r2SCAN meta-GGA predicts that Ba3In2Sb4 (Pnma) (no spin) has a formation energy from the elements of -0.93 eV atom⁻¹.
r2SCAN meta-GGA gives MgCoGe (Pnma) a formation energy from the elements of -0.20 eV atom⁻¹.
r2SCAN+rVV10 gives Sb2TeS2O14 (C2/m) a formation energy from the elements of -1.28 eV atom⁻¹.
r2SCAN meta-GGA predicts that Sc3Fe3BeSi2 (P-62m) has a formation energy from the elements of -0.43 eV atom⁻¹.
r2SCAN+rVV10 gives Fe7Ge (Im-3m) a formation energy from the elements of -0.06 eV atom⁻¹.
r2SCAN+rVV10 gives Mg3SbP (R3m) a formation energy from the elements of -0.62 eV atom⁻¹.
r2SCAN meta-GGA gives Mn3InAl5 (Cmcm) a formation energy from the elements of -0.21 eV atom⁻¹.
r2SCAN meta-GGA gives MgRu (P4/nmm) a formation energy from the elements of -0.01 eV atom⁻¹.
r2SCAN+U+rVV10 gives CoInTeO5 (P1) a formation energy from the elements of -1.40 eV atom⁻¹.
r2SCAN meta-GGA gives ScNbO3 (Pca2_1) a formation energy from the elements of -3.23 eV atom⁻¹.
r2SCAN+U+rVV10 predicts that AuCr2SbO4 (P3) has a formation energy from the elements of -1.72 eV atom⁻¹.
r2SCAN+rVV10 predicts that Sr2CaPbO (P4/mmm) has a formation energy from the elements of -1.71 eV atom⁻¹.